Calculated properties

HSE06 predicts that RbHIBr [Ima2] has a calculated direct gap Eg^dir of 4.92 eV.